formula  symmetry  system  theory  remark  result
alpha-quartz GeO₂  -  F-F pair (F_O–F_O), charge 0, atom: Ge with 2 O at 1.76 to 1.78 Å, 1 F at 1.78 Å and 1 Ge at 2.46 Å, 1.1 Å from the defect  DFT-r2SCAN  -  Bader charge of Ge (ground state) 1.94 e; change in the Bader charge of Ge (from the perfect crystal) -0.58 e
Si0.5Ge0.5(100)-(2×1), with one Cl on each dimer atom  -  surface Ge atom (bonded to Cl and 2 Ge, and to F of the adsorbate; 2.1 Å below the adsorbate-free surface's top heavy atom) beside reacted XeF2 (split into Xe (with no bond to the surface), F (on Ge and Si) and F (on Si)), coverage 0.82 per nm²  r2SCAN on r2SCAN+rVV10 geometries  one random arrangement of the alloy; other products may be lower  Bader charge of Ge (ground state) 0.88 e; Bader charge of Ge (with the core hole, counting its charge) 0.77 e
AlMo₃  Pm3̄n  Ge atom occupying a Mo lattice site (Ge_Mo)  DFT-r2SCAN  -  Bader charge of Ge -0.70 e; magnetic moment of Ge 0 μB; relaxation volume 1.1 Å³; shortest Ge-Mo distance 2.50 Å; shortest Ge-Al distance 2.77 Å
Nb2N  P-31m  Ge migration by the interstitial mechanism  DFT-r2SCAN  -  Bader charge of Ge (in the lowest state) -1.21 e; magnetic moment of Ge (in the lowest state) 0 μB; relaxation volume (in the lowest state) 19.1 Å³; shortest Ge-Nb distance (in the lowest state) 2.38 Å; shortest Ge-N distance (in the lowest state) 2.76 Å
Ge  -  As-In pair (As_Ge–In_Ge), at the experimental lattice parameters, charge state 0  DFT-r2SCAN  -  Bader charge of Ge (mean over 3 atoms 3.1 Å from the defect's centre) 0.12 e; Bader charge of Ge (mean over 3 atoms 3.2 Å from the defect's centre) -0.13 e; Bader charge of Ge (mean over 2 atoms 4.2 Å from the defect's centre) 0.00 e; Bader charge of Ge (mean over 6 atoms 5.1 Å from the defect's centre) 0.00 e
CMo₂  Pbcn  Ge at an interstitial site (Geᵢ)  DFT-r2SCAN  -  Bader charge of Ge -0.25 e; magnetic moment of Ge 0 μB; relaxation volume 16.2 Å³; shortest Ge-Mo distance 2.36 Å; shortest Ge-C distance 2.37 Å
AlCTi₂  P6₃/mmc  migration of the Ge interstitial  DFT-r2SCAN  -  Bader charge of Ge (in the lowest state) -2.36 e; magnetic moment of Ge (in the lowest state) 0 μB; relaxation volume (in the lowest state) 9.8 Å³; shortest Ge-Al distance (in the lowest state) 2.39 Å; shortest Ge-Ti distance (in the lowest state) 2.83 Å
Al₂Au  Fm3̄m  vacancy-mediated migration of Ge, occupying the Al lattice site, associated with a missing Al atom  DFT-r2SCAN  -  Bader charge of Ge (in the lowest state) 0.18 e; magnetic moment of Ge (in the lowest state) 0 μB; relaxation volume (in the lowest state) -2.0 Å³; shortest Ge-Au distance (in the lowest state) 2.60 Å; shortest Ge-Al distance (in the lowest state) 3.02 Å
cubic O₃Y₂  Ia3̄  Ge-vacancy pair (Ge_Y–v_O), charge -1, on the Y site with 6 O at 2.25 to 2.33 Å, atom: Ge with 2 O at 1.91 to 1.92 Å and 2 Y at 3.00 to 3.01 Å, part of the defect  DFT-r2SCAN  -  Bader charge of Ge (ground state) 0.15 e